Calculated properties

* non-passivated (11-20) surface of 4H-SiC, C atom (bonded to 3 H and N; the higher in binding energy of 2 such) of intact adsorbed SiMe3(NMe2), adsorbed at an areal density of 0.93/nm²: r2SCAN on r2SCAN+rVV10 geometries (remark: at best metastable, as a reacted form is lower) atoms-in-molecules (AIM) charge on C in the ground state 0.27 e, Q_Bader of C (final state, incl. core-hole charge) -0.83 e, Bader electrons gained by the adsorbate upon core-hole creation (overestimates the charge transfer) 0.17
* clean (0001) surface of β-Si3N4, C atom (bonded to O and 2 C, and to N of the surface; one of 2 alike) of intact adsorbed hexafluoroacetylacetone (enol), adsorbed at an areal density of 0.67/nm²: r2SCAN on r2SCAN+rVV10 geometries (remark: the surface is metastable, as it has a lower form; at best metastable, as a reacted form is lower) atoms-in-molecules (AIM) charge on C in the ground state 0.89 e, Q_Bader of C (final state, incl. core-hole charge) -0.16 e, Bader electrons gained by the adsorbate upon core-hole creation (overestimates the charge transfer) 0.76, CLS_max − CLS_min for C 1s over like atoms (initial state) 0.34 eV
* α-cristobalite SiO2(101) slab with single (Q3) silanols at a coverage of 4.9 nm⁻², C atom (in a molecule with no bond to the surface; bonded to H, 2 C and Hf; one of 10 alike) of intact adsorbed HfCp2Cl2, adsorbed at an areal density of 0.61/nm²: r2SCAN on r2SCAN+rVV10 geometries atoms-in-molecules (AIM) charge on C in the ground state -0.15 e, Q_Bader of C (final state, incl. core-hole charge) -1.27 e, Bader electrons gained by the adsorbate upon core-hole creation (overestimates the charge transfer) 0.05, CLS_max − CLS_min for C 1s over like atoms (initial state) 0.39 eV
* hydroxyl-terminated alpha-Al2O3(1-102) with 4.1 terminal and 4.1 bridging OH groups per square nanometer, C atom (bonded to 2 H, C and S) of intact adsorbed EtSH, adsorbed at an areal density of 0.82/nm²: r2SCAN on r2SCAN+rVV10 geometries (remark: at best metastable, as a reacted form is lower) atoms-in-molecules (AIM) charge on C in the ground state -0.06 e, Q_Bader of C (final state, incl. core-hole charge) -1.08 e, Bader electrons gained by the adsorbate upon core-hole creation (overestimates the charge transfer) 0.16